r2SCAN ΔSCF gives an O atom (of a hydroxyl; neighbours Zn at 2.02 Å (which has 3 O), Zn at 2.14 Å (5 O), In at 2.37 Å (6 O); H at 0.966 Å; 0.97 Å from the defect) at interstitial H (charge -1; as a hydroxyl; nearest metals Zn at 2.5 Å, Ga at 2.7 Å, Zn at 2.7 Å, In at 2.8 Å and Zn at 2.8 Å) in amorphous InGaZnO4 (remark: a learned potential made the glass; metals trap two of the electrons, and in HSE06 such forms are almost never as stable as charge +1; includes a lasting rearrangement of the glass; without the cell's charged background, about 0.2 eV higher per unit of positive charge) an O 1s chemical shift in binding energy, referenced to the average of all O sites in the defect-free film of 1.02 eV.